Formula & Space group & Theory & Result \\
\hline
TlBi4In7S18 & Pm & r2SCAN meta-GGA & volume 24.6 Å³ per atom \\
Pt$_{4}$GeAs$_{7}$ & R3 & r2SCAN meta-GGA & total magnetic moment per atom 0.00 μB/atom \\